| Formula | Space group | Case | Functional | Remark | Result | expt. |
|---|---|---|---|---|---|---|
| monoclinic In4GaP2As3 | Cm, monoclinic | - | DFT-PBEsol | - | lattice constant a 7.251 Å; cell parameter along the b axis 4.186 Å; c-axis length 17.28 Å | - |
| orthorhombic Ta2O5 | Pmmn, orthorhombic | (010) face, 13.1 Å film | DFT (LDA) | - | electron affinity (EA) 4.87 eV | Ta2O5 (phase not stated): electron affinity 3.3 eV |
| rhombohedral CuTiO2 | R-3m, rhombohedral | (11-20) face, 4.4 Å film | DFT-PBEsol | - | E_vac − EF 3.50 eV | - |
| orthorhombic NbWCN | Pmm2, orthorhombic | Zr atom occupying a W lattice site, under -4.5% of biaxial strain in the (010) plane (on the ordered crystal's own axes), 1 in 8 | DFT-PBEsol | - | lattice constant a 2.711 Å; cell parameter along the b axis 3.050 Å; c-axis length 4.848 Å; average distance from the impurity site to the 6 nearest atoms 2.214 Å; ΔV_atom/V_atom 1.077 % | - |
| MoGe2 | - | slab cut parallel to the (001) plane, about 12 Å thick, with As for the outermost Ge | DFT (LDA) | - | theoretical energy gap 0.00 eV | - |
| orthorhombic ordered W0.5Mo0.5S2 | Pmma, orthorhombic | - | PBE+D3(BJ) | - | volume per atom 17.3 Å³ per atom | - |
| trigonal Ag2LiCl2Br | P3m1, trigonal | (11-20) face, 7.7 Å film | DFT-HSE06 | - | ionisation energy 7.11 eV | - |
| In5AlP4As2 | Cm | Pb substituting for In (site 5 of 5), 1 in 15 | DFT-r2SCAN | doubtful | substitutional energy 1.53 eV | - |
| orthorhombic ZrAg5Sn2 | Pmm2, orthorhombic | Bi atom occupying a Sn lattice site (site 1 of 2), 1 in 8 | DFT-r2SCAN | - | lattice constant a 4.706 Å; cell parameter along the b axis 5.896 Å; c-axis length 5.751 Å; average distance from the impurity site to the 12 nearest atoms 3.128 Å; ΔV_atom/V_atom 1.383 % | - |
| tetragonal HfZr2N3 | I4/mmm, tetragonal | - | DFT (LDA) | - | average DOS within approximately ±0.2 eV of the Fermi level 0.310 states/eV per atom | - |
| monoclinic ordered Si0.625Ge0.375 | Cm, monoclinic | - | DFT-r2SCAN | - | Si–neighbour distance averaged over the 4 closest atoms 2.381 Å; Ge–neighbour distance averaged over the 4 closest atoms 2.410 Å | - |
| rhombohedral PbCdSSe | R3m, rhombohedral | (11-20) face, 10.4 Å film | DFT-PBE | - | electron affinity (EA) 3.62 eV | - |
| CrB | - | slab cut parallel to the (001) plane, about 7 Å thick, with W for the outermost Cr | DFT (LDA) | doubtful | E_vac − EF 4.71 eV | - |
| In3Ga2P2As3 | R3m | - | DFT-PBEsol | - | formation energy -0.22 eV/atom | - |
| MoS2 | - | Cl atom occupying a S lattice site in a sheet, 12.5% Cl | HSEsol | doubtful: the moment doesn't fit the electron count, so bands are partly filled on this k-mesh | theoretical widest band gap in the vicinity of the Fermi level 1.096 eV; theoretical energy gap between occupied and unoccupied states 0.000 eV; M_tot per cell 0.778 μB; maximum spin magnetic moment on a single atom 0.308 μB | - |
| monoclinic Ni2Cu3 | C2/m, monoclinic | - | DFT-r2SCAN | - | average DOS within approximately ±0.2 eV of the Fermi level 0.724 states/eV per atom | - |
| trigonal Ge4Si3C | P3m1, trigonal | (11-20) face, 9.5 Å film | DFT-PBE | - | γ_surf 0.68 J/m2 | - |
| W2VMoSi8 | P-1 | - | DFT-PBEsol | - | average DOS within approximately ±0.4 eV of the Fermi level 0.248 states/eV per atom; ΔE_mix vs. C2/m WMoSi4 and C2/m WVSi4 0.412 meV/atom | - |
| rhombohedral Mo2N | R-3m, rhombohedral | - | DFT (LDA) | - | lattice constant a 2.858 Å; c-axis length 14.69 Å; crystal density 9.870 g/cm3; ⟨dNN⟩ 2.115 Å; shortest interatomic distance 2.115 Å | Mo2N (phase not stated): density 9.46 g/cm³ |
| cubic Zr4CN3 | Pm-3m, cubic | - | DFT-PBEsol | - | bulk modulus K 263 GPa | - |
| monoclinic In3Al2P2As3 | Cm, monoclinic | (010) face, 4.1 Å film | DFT-PBEsol | - | ionisation energy 5.45 eV | - |
| trigonal TiTaAlC | P-3m1, trigonal | Ga atom occupying an Al lattice site, 1 in 8 | DFT-PBEsol | doubtful: it includes the strain energy of another functional's geometry | substitutional energy -0.12 eV | - |
| TaMnSi4 | C2/m | - | DFT-PBEsol | - | average DOS within approximately ±0.2 eV of the Fermi level 0.307 states/eV per atom; spin polarization near EF 0.19 %; maximum spin magnetic moment on a single atom 1.010 μB | - |
| HfSiO4 | Cmmm | neutral O vacancy (next to 1 Hf and 2 Si), 24-atom cell | DFT-PBEsol | - | mean outward relaxation of the nearest neighbours around the defect 0.319 Å; displacement d_max of the most displaced host atom 0.350 Å | - |